First-principles data

isolated neutral Ru–La atom pair, lowest electronic state found, head-on collision, by centre-of-mass energy
functional: scalar-relativistic LDA
remark: not checked against measurements
closest-approach distance at 1000 eV: 0.713 angstrom
closest-approach distance at 3000 eV: 0.518 angstrom

the reaction CH2CH* + O* → CH2C* + OH* on Co(0001)
functional: optB88-vdW//rev-vdW-DF2
remark: not checked against measurements
energy of reaction with all species adsorbed separately: -0.01 eV

reaction (COF)2(g) → OCFCO(g) + F(g), parent molecule: oxalyl fluoride
functional: ωB97M-V//ωB97X-D3(BJ)
remark: not checked against measurements
bond dissociation energy at 0 K: 4.97 eV

Sn at the Cu(111)/β-Si3N4(0001) coincidence interface, most stable site, one solute atom per 0.50 nm², matched at 9:1 surface cells, rotated by 0°, Si3N4 strained by -0.3% and -0.3%
functional: DFT-r2SCAN
remark: an idealized interface, with no sites tried inside the Si3N4
solute-to-nearest-Cu distance for the Sn solute: 2.55 angstrom
solute-to-nearest-N distance for the Sn solute: 3.39 angstrom
Bader charge of the Sn solute: 0.38 e
Voronoi atomic volume of segregated Sn: 14.7 Å^3

PtAl2 (space group Fm-3m), cleavage on the (110) plane, fluorite-type structure, cut between atomic planes 2.09 Å apart, with Pt and Al outermost on both sides
functional: DFT-r2SCAN
cohesive stress at a rigid separation of 1.4 Å: 11.7 GPa
cohesive stress at a rigid separation of 1.9 Å: 6.29 GPa
cohesive stress at a rigid separation of 2.6 Å: 1.95 GPa
cohesive stress at a rigid separation of 3.6 Å: 0.50 GPa

EtI adsorbed on amorphous Si2N2O with 1.7 NH2, 3.4 OH and 3.4 NH per nm², coverage 0.85 per nm², intact
functional: rev-vdW-DF2//r2SCAN+rVV10
remark: not checked against measurements; one small patch, and a learned potential made the glass; the surface is metastable, as it has a lower form
ΔE_ads (negative means binding): -0.49 eV

rupture of the Si–N linkage of Si(OH)3–NHSiF3 (a molecular model of silicon nitride) by HF and H3O⁺ acting together in water, 3 further explicit waters, etchant at 1 mol/L, its parts already together, associative path
functional: LC-ωPBE-D3(BJ)/SMD//B3LYP-D4
remark: this method missed its lab check
free-energy change at 25 °C on going from the separated reactants to the fourth transition state (in which Si–N breaks and H is transferred): 29.7 kJ mol⁻¹
G(product complex) − G(separated reactants) at 25 °C: -19.1 kJ mol⁻¹

ScGe (space group Cmcm), r2SCAN structure, axes c < a < b
functional: DFT-PBEsol
G/A (ballistic) across (001): 0.783 ×10¹⁵ S/m²
G/A (ballistic) across (100): 0.232 ×10¹⁵ S/m²
G/A (ballistic) across (010): 0.322 ×10¹⁵ S/m²
G/A (ballistic) across (110): 0.254 ×10¹⁵ S/m²
G/A (ballistic) across (101): 0.584 ×10¹⁵ S/m²
G/A (ballistic) across (011): 0.736 ×10¹⁵ S/m²

α-cristobalite SiO2 (101) with silanol number αOH = 4.9 nm⁻² (single silanols), Hf atom (in C2H8AlHfO3; bonded to 3 O, and to 2 O of the surface) of the adsorbed product of the step Hf-O-H* + AlMe3 → Hf-O-AlMe2* + CH4 (earlier: HfCl4 binds at O-H and loses Cl as HCl, then H2O replaces the grafted group's Cl with OH, releasing HCl (three times)), coverage 0.61 per nm²
functional: PBEsol ΔSCF on r2SCAN+rVV10 geometries
remark: its lab check passed, but had no case like this; its calibration, in a metal, may not carry over; the product may have lower forms; less sure for a transition metal in a compound
hafnium 4f7/2 ionisation energy referred to the adsorbate-free surface's vacuum level after calibration against a single measured line: 22.54 eV

isolated neutral Mg–Mo atom pair, lowest electronic state found, relative to the separate atoms
functional: scalar-relativistic MP2
remark: not checked against measurements
interaction energy ΔE_int at 0.6 Å: 557.5 eV
interaction energy ΔE_int at 0.7 Å: 334.0 eV
interaction energy ΔE_int at 0.9 Å: 143.9 eV
interaction energy ΔE_int at 1 Å: 97.11 eV
interaction energy ΔE_int at 1.1 Å: 65.72 eV
interaction energy ΔE_int at 1.2 Å: 43.61 eV

clean tungsten (110) surface, ordered monolayer of the phosphonic acid C2H7O3P (R-PO(OH)2 → RPO3H* + ½ H2, R = ethyl), 4.72 molecules per nm², 1 per cell
functional: optB88-vdW on rev-vdW-DF2 geometries
remark: not checked against measurements
monolayer formation energy per molecule from the uncoated substrate and the vapor (negative values favorable): -3.08 eV

O-deficient, In-doped monoclinic Hf0.5Zr0.5O2 (P21/c), 18.8% of cation sites holding In and 4.69% of O sites empty for charge neutrality, stress-free, one quasi-random Hf13Zr13In6O61 cell
functional: DFT-PBEsol
orientationally averaged static dielectric constant, clamped cell: 18.1
smallest principal value of εr^S (static): 15.5
intermediate principal value of the clamped static dielectric tensor: 18.7
maximum principal value of the clamped static dielectric tensor (constant strain): 20.0

diamond cubic Si (space group Fd-3m), C on Si's site next to interstitial H, charge +1, C3v symmetry, local vibrational mode: the 3rd highest of 4, 2-fold degenerate
functional: DFT-r2SCAN
deuterium isotopic shift Δν in the harmonic approximation (D substituted for the defect H): -47.1 cm⁻¹
harmonic frequency ratio r = ω(H)/ω(D) for deuterium substitution of the defect's hydrogen: 1.084
harmonic isotope shift ν(¹³C) − ν(¹²C) for substitution of the defect C atom: -15.8 cm⁻¹

pristine Ru(0001), reaction Ru(tmm)(CO)3 → Ru(tmm)(CO)2* + CO* (Ru(tmm)(CO)3 = tricarbonyl(trimethylenemethane)ruthenium) at a full inhibitor layer of C6H6 (bound by C6H6 → C6H6*; 2.5 per nm²), less one molecule per cell,, 1.57 nm² cell, gas at 10 Pa
functional: transition-state theory on rev-vdW-DF2//r2SCAN+rVV10
remark: not checked against measurements; the product can fall back, so it assumes a further step that takes 1 s; with estimated vibrations
base-10 logarithm of the per-site net rate in s⁻¹ at 150 °C, assuming no competing reactions: 3.9
base-10 logarithm of the per-site net rate in s⁻¹ at 250 °C, assuming no competing reactions: 3.3
base-10 logarithm of the per-site net rate in s⁻¹ at 350 °C, assuming no competing reactions: 2.8

lutetium osmium silicide LuOs2Si2 (space group I4/mmm, tetragonal)
functional: DFT-PBEsol
remark: not checked against measurements
a-axis Drude plasma energy squared: 21.5 eV²
c-axis Drude plasma energy squared: 30.2 eV²

amorphous mixed oxide of indium, gallium and zinc in the atomic proportions 1:1:4, O atom (bonded to 4 Zn; 3.59 Å from the defect) at an O vacancy (charge 0; the missing O was bonded to 4 Zn; nearest metals Zn at 1.7 Å, Zn at 1.9 Å, Zn at 1.9 Å, Zn at 3.0 Å and In at 3.4 Å)
functional: DFT-r2SCAN
remark: such values missed their lab check; a learned potential made the glass; the sign means little, as η is near 1
¹⁷O quadrupole coupling C_Q (eQV_zz/h): -1.29 MHz
EFG asymmetry parameter η: 0.95

amorphous In-Ga-Zn oxide (In:Ga:Zn = 1:2:1), metal atom (of those within 4 Å) whose 1s level changes most at interstitial H (charge +1)
functional: r2SCAN ΔSCF
remark: not checked against measurements; a learned potential made the glass; without the cell's charged background, about 0.2 eV higher per unit of positive charge; some sites include a lasting rearrangement of the glass
Zn 2p ⟨ΔEb⟩ over 5 Zn sites (zero at the mean Zn binding energy of the film without defects): 0.28 eV
Zn 2p CLS (min. of 5 Zn sites, site BE minus average Zn BE in the defect-free film): 0.18 eV
Zn 2p core-level binding energy shift relative to the Zn average in the defect-free film (maximum over 5 sites where the atom is Zn): 0.37 eV

gas-phase fragmentation [AsOBr2]⁺ (rearranged structure) → Br⁺ + AsOBr
functional: ωB97M-V//ωB97X-D3(BJ)
remark: not checked against measurements
D(0 K): 3.54 eV

solid In2(C6H12NO)2(Me)4 (C6H12NO has SMILES CC([O-])=NC(C)(C)C), molecular crystal, space group P-1, hypothetical packing copied from the Al analogue
functional: rev-vdW-DF2
density: 1.560 g cm⁻³
lowest optical phonon frequency at q = 0: 23 cm⁻¹

amorphous mixed oxide of indium, gallium and zinc in the atomic proportions 2:1:2, Zn atom (bonded to 4 O; 3.12 Å from the defect) at interstitial H (charge -1; as H on metal; nearest metals In at 1.8 Å, Zn at 1.8 Å, In at 3.0 Å, Zn at 3.1 Å and Zn at 3.2 Å)
functional: DFT-r2SCAN
remark: such values missed their lab check; a learned potential made the glass; usually not the lowest form at this charge
C_Q(⁶⁷Zn): 25.2 MHz
EFG asymmetry parameter η: 0.81

ordered InAs0.25P0.75 (space group P-43m, cubic), tungsten in an interstitial position, an ordered alloy
functional: DFT-HSE06
remark: a lower state may be missing; this method missed its lab check on levels
PL band width W(300 K) for hole capture by the +1 state: 0.28 eV

fragmentation of gaseous GeF2(NH2) into GeF2 and NH2⁻ upon electron capture
functional: B2GP-PLYP-D3(BJ)//ωB97X-D3(BJ)
remark: not checked against measurements
Eth (thermochemical, 0 K): 0.71 eV

single phosphorus solute atom on a substitutional site 2.2 Å below the (111) surface of iridium
functional: RPBE on rescaled rev-vdW-DF2 geometries
remark: the same calculation in rev-vdW-DF2 missed its lab check on pure metals
substitution energy of P for Ir (P referenced to gas-phase PH3 minus 3/2 H2, Ir to solid Ir): 0.90 eV
energy of the impurity at this site relative to the same kind of site 4.4 Å deep (negative means more stable here): -0.55 eV

gaseous Ta(OMe)5, name: pentamethoxotantalum
functional: binary-encounter-Bethe (BEB) theory on Hartree-Fock orbitals with an ωB97M-V threshold
remark: not checked against measurements; Hartree-Fock's electronic state may differ from DFT's
Maxwellian EII rate coefficient at kT_e = 2 eV: 3.8e-16 m³/s
Maxwellian EII rate coefficient at kT_e = 3 eV: 3.4e-15 m³/s
Maxwellian EII rate coefficient at kT_e = 5 eV: 2.5e-14 m³/s
Maxwellian EII rate coefficient at kT_e = 10 eV: 1.5e-13 m³/s